Computed values

In4Te3 (Pnnm) was studied in r2SCAN+rVV10, where its F_vib(50 K) equals 15 meV per atom, its F_vib(100 K) equals 5 meV per atom, its F_vib(200 K) equals -28 meV per atom, its F_vib(298 K) equals -74 meV per atom, its F_vib(600 K) equals -259 meV per atom and its F_vib(1000 K) equals -564 meV per atom.